Calculated properties

Calculations on WAl3N2 (Imm2, #44) with PET-MAD-S 1.6 (machine-learned potential) (remark: doubtful: it relaxed to a cell whose proportions differ from the given one's by over 8%) yield a cell volume per atom of 11.1 Å3/atom. With GGA-PBE, we obtain for Ba2CuCrF8 (Fmmm, #69) (-1.5% biaxial strain in the (100) plane) a cell volume per atom of 17.1 Å3/atom.